Computed values

* amorphous Ga-Zn oxide (Ga:Zn = 5:1), O atom (bonded to 3 Ga; 3.38 Å from the defect) at an O vacancy (charge +2; the missing O was bonded to 2 Ga and 1 Zn; nearest metals Ga at 2.0 Å, Zn at 2.4 Å, Ga at 2.9 Å, Ga at 3.0 Å and Ga at 3.1 Å): HSE06 on r2SCAN geometries (remark: such values missed their lab check; a learned potential made the glass; includes a lasting rearrangement of the glass) ¹⁷O quadrupole coupling C_Q (eQV_zz/h) 5.63 MHz
* amorphous indium gallium zinc oxide with an atomic ratio of In:Ga:Zn = 1:1:4, O atom (bonded to 1 In and 2 Zn; 2.63 Å from the defect) at an O vacancy (charge +2; the missing O was bonded to 1 In and 3 Zn; nearest metals In at 2.0 Å, Zn at 2.4 Å, Zn at 2.4 Å, Zn at 2.5 Å and Zn at 3.1 Å): r²SCAN (remark: such values missed their lab check; a learned potential made the glass) ¹⁷O quadrupole coupling C_Q (eQV_zz/h) 4.95 MHz, EFG asymmetry parameter η 0.70